DFT results

formula	symmetry	case	method	computed largest energy gap near the Fermi level [eV]	computed energy gap between occupied and unoccupied states [eV]
Pb4S3Te	Pm	neutral Te-on-S antisite (site 1 of 3), 32-atom cell	HSE	0.776	0.776